formula, space group, system, functional, result
Ag7Pb3, C2/m, -, SevenNet-0 (machine-learned potential), atomic volume 21.7 Å3/atom
TiMoTaO6, "P-31c, no. 163", -, DFT (PBEsol), net magnetization 0.33 μ_B/atom
CsNa2PSe4, "I-42m, no. 121", -, DFT (r2SCAN), elastic stiffness constant C33 26.68 GPa; elastic stiffness constant C44 6.23 GPa; Poisson's ratio (Voigt–Reuss–Hill average) 0.317; longitudinal wave speed c_L in a polycrystal 3.050 km/s; transverse elastic wave velocity in the polycrystal 1.578 km/s; Debye temperature Θ_D from the average sound velocity 167.0 K
ZrTiSi2Se2, P4mm, -, DFT (r2SCAN), cell parameter a 3.523 Å; c-axis lattice parameter 8.653 Å; volumetric mass density 5.461 g cm⁻³; mean nearest-neighbour (NN) spacing 2.632 Å
Y5P4Sb, R-3m, -, DFT (PBEsol), enthalpy of formation -1.57 eV atom⁻¹
CdMnTe2, "Cm, no. 8", -, TASK, net magnetization 0.00 μ_B/atom
Mg2SnSe4, "Fd-3m, no. 227", -, DFT (r2SCAN), atomic volume 24.7 Å3/atom
TaNbS4, P-3m1, "+2% biaxial strain in the (0001) plane, other dimensions held", HSE12s, calculated electronic band gap 0.00 eV